diamond cubic Si (Fd-3m), interstitial O atom complexed with an interstitial C atom (Oᵢ–Cᵢ), spin-polarized, total moment 1 μB at charge state +1 and 0 μB at charge state 0
functional: DD-r²SCAN
remark: such barriers missed their lab check, and real ones can be far lower
classical capture barrier from the configuration-coordinate curves (electron capture at charge +1): 1.31 eV
Marcus capture barrier (electron capture at charge +1): 1.15 eV
classical capture barrier from the configuration-coordinate curves (hole capture at charge 0): 0.26 eV
Marcus capture barrier (hole capture at charge 0): 0.21 eV

wurtzite GaN, vacant N site complexed with Ga-site Sc (Va(N)–Sc(Ga)), spin-polarized, total moment 1 μB at charge state 0 and 2 μB at charge state -1
functional: DD-r²SCAN
remark: the spin is unsure; such barriers missed their lab check, and real ones can be far lower
classical capture barrier from the configuration-coordinate curves (electron capture at charge 0): 0.02 eV
Marcus capture barrier (electron capture at charge 0): 0.02 eV

ZnGaInO₄ (P2/m), Ga-site Sb (Sb(Ga)), cation-ordered structure, total magnetic moment 0 μB for q = +2 and 1 μB for q = +1
functional: DD-r²SCAN
remark: one charge is never the lowest (negative U); such barriers missed their lab check, and real ones can be far lower
classical capture barrier from the configuration-coordinate curves (hole capture at charge +1): 0.60 eV

α-quartz SiO₂ (P3₂21), Si-site Ir (Ir(Si)), spin-polarized, total moment 2 μB at charge state -1 and 1 μB at charge state -2
functional: r2SCAN meta-GGA
remark: such barriers missed their lab check, and real ones can be far lower
classical capture barrier from the configuration-coordinate curves (electron capture at charge -1): 0.01 eV
Marcus capture barrier (electron capture at charge -1): 0.00 eV

monoclinic HfO2 (P21/c), Se on O's site, on the O site with 4 Hf neighbours at a mean 2.20 Å, net spin 0 μB at charge +4 and 1 μB at charge +3, in a metastable form at charge +3
functional: HSE06 hybrid DFT
remark: it has rearranged away from the named sites; one charge is never the lowest (negative U); from an extrapolated curve; such barriers missed their lab check, and real ones can be far lower
classical capture barrier from the configuration-coordinate curves (electron capture at charge +4): 0.28 eV

beta-Si₃N₄, Si-site vanadium, spin-polarized, total moment 1 μB at charge state 0 and 2 μB at charge state -1
functional: r2SCAN meta-GGA
remark: from an extrapolated curve; such barriers missed their lab check, and real ones can be far lower
classical capture barrier from the configuration-coordinate curves (hole capture at charge -1): 1.05 eV

corundum (Al₂O₃), Al-site Os (Os(Al)), spin-polarized, total moment 1 μB at charge state -2 and 0 μB at charge state -3
functional: DD-r²SCAN
remark: one charge is never the lowest (negative U); a lower electronic state was found; the carrier changes its orbital on the way; one vibration describes it poorly; such barriers missed their lab check, and real ones can be far lower
classical capture barrier from the configuration-coordinate curves (electron capture at charge -2): 0.57 eV
Marcus capture barrier (electron capture at charge -2): 0.15 eV
Marcus capture barrier (hole capture at charge -3): 2.40 eV

β-Ga2O3 (C2/m), N on O's site, on the O site with 3 Ga neighbours at a mean 1.91 Å, net spin 1 μB at charge +4 and 0 μB at charge +3
functional: HISS
remark: it has rearranged away from the named sites; the same atoms are lower as another defect; one charge is never the lowest (negative U); the spin is unsure; such barriers missed their lab check, and real ones can be far lower
classical capture barrier from the configuration-coordinate curves (electron capture at charge +4): 0.70 eV
Marcus capture barrier (electron capture at charge +4): 0.44 eV

4H-SiC (P63mc), interstitial N, net spin 1 μB at charge 0 and 0 μB at charge -1, in a metastable form at charge -1
functional: HSE06 hybrid DFT
remark: from an extrapolated curve; such barriers missed their lab check, and real ones can be far lower
classical capture barrier from the configuration-coordinate curves (hole capture at charge -1): 0.78 eV

hexagonal La2O3 (P-3m1), Y on La's site, net spin 0 μB at charge 0 and 1 μB at charge -1
functional: DD-r²SCAN
remark: from an extrapolated curve; such barriers missed their lab check, and real ones can be far lower
classical capture barrier from the configuration-coordinate curves (electron capture at charge 0): 0.08 eV
Marcus capture barrier (electron capture at charge 0): 0.09 eV